First-principles data

Calculations on a C atom (in C3H7Cl2Si; bonded to 2 H and 2 C) of the adsorbed product of the step O-H* + Si(nPr)Cl3 → O-Si(nPr)Cl2* + HCl on amorphous SiO₂ with 4.1 OH groups/nm² (coverage 0.69 × 10¹⁴ cm⁻²) with r2SCAN+rVV10 (remark: one small patch, and a learned potential made the glass; the surface is metastable, as it has a lower form; the product may have lower forms) yield a C–H bond length of 1.09 Å, a minimum bond distance r_min(C–C) of 1.52 Å, a d_max(C–C) of 1.54 Å and a height z (z = 0 at the top heavy atom of the adsorbate-free surface) of 1.6 Å.